First-principles data

Compound & Space group & Method & Effective mass of electrons [mₑ] \\
\hline
BaHfSb$_2$O$_8$ & C2/m, no. 12 & r2SCAN+D3(BJ) & 0.48 \\